{"compound": "GdGaO3", "space_group": "Pnma", "method": "PBEsol", "frequency of the most intense IR-active phonon [cm-1]": 296, "absolute infrared intensity of the most intense band [km/mol]": 967, "sum of infrared (IR) band intensities [km/mol]": 4138, "maximum polar LO phonon wavenumber [cm-1]": 623}
{"compound": "zinc-blende AlP", "space_group": "F-43m", "method": "r2SCAN", "frequency of the most intense IR-active phonon [cm-1]": 439, "absolute infrared intensity of the most intense band [km/mol]": 1024, "sum of infrared (IR) band intensities [km/mol]": 1024, "maximum polar LO phonon wavenumber [cm-1]": 500, "observed": "zone-centre LO phonon 62 meV (300 K)"}
{"compound": "lithium hexafluorozirconate", "space_group": "P-31m", "method": "r2SCAN", "frequency of the most intense IR-active phonon [cm-1]": 320, "absolute infrared intensity of the most intense band [km/mol]": 1093, "sum of infrared (IR) band intensities [km/mol]": 3381, "maximum polar LO phonon wavenumber [cm-1]": 634}
{"compound": "2H-CuScO2", "space_group": "P63/mmc", "method": "r2SCAN", "frequency of the most intense IR-active phonon [cm-1]": 355, "absolute infrared intensity of the most intense band [km/mol]": 2089, "sum of infrared (IR) band intensities [km/mol]": 3016, "maximum polar LO phonon wavenumber [cm-1]": 747}
{"compound": "sodium hexafluoroplatinate", "space_group": "P321", "method": "r2SCAN", "frequency of the most intense IR-active phonon [cm-1]": 560, "absolute infrared intensity of the most intense band [km/mol]": 644, "sum of infrared (IR) band intensities [km/mol]": 1380, "maximum polar LO phonon wavenumber [cm-1]": 618}
{"compound": "CuMg2InS4", "space_group": "I-42m", "method": "r2SCAN", "frequency of the most intense IR-active phonon [cm-1]": 347, "absolute infrared intensity of the most intense band [km/mol]": 789, "sum of infrared (IR) band intensities [km/mol]": 2427, "maximum polar LO phonon wavenumber [cm-1]": 402}
{"compound": "Ag3TaTe4", "space_group": "P-43m", "method": "r2SCAN+rVV10 and r2SCAN", "frequency of the most intense IR-active phonon [cm-1]": 199, "absolute infrared intensity of the most intense band [km/mol]": 98.7, "sum of infrared (IR) band intensities [km/mol]": 130, "maximum polar LO phonon wavenumber [cm-1]": 201}
{"compound": "Sr3Fe2WO9", "space_group": "C2/m", "method": "r2SCAN+U and HSE06", "frequency of the most intense IR-active phonon [cm-1]": 216, "absolute infrared intensity of the most intense band [km/mol]": 2008, "sum of infrared (IR) band intensities [km/mol]": 19136, "maximum polar LO phonon wavenumber [cm-1]": 843}